Computed values

AgBiAsCl (R3m), sheet, 1 layer by r2SCAN+D3(BJ) (remark: doubtful) → electron affinity 3.48 eV
HfZr(11-20) surface (P-6m2), 4.8 Å thick film by PBE (remark: doubtful: it includes the strain energy of another functional's geometry) → surface energy σ 1.72 J/m^2
Ge2SiN4 (Pm), neutral Si antisite on the Ge site (site 2 of 4), 28-atom supercell by PBEsol → mean radial shift ⟨Δr⟩ of the defect's first neighbours (negative if inward) -0.078 Å, maximum atomic displacement in the host lattice 0.085 Å
W2Mo2SSe7 (P3m1), neutral S antisite on the W site (site 2 of 2), 36-atom simulation cell, with respect to the elemental phases by PBE+D3(BJ) → formation energy E_f 4.39 eV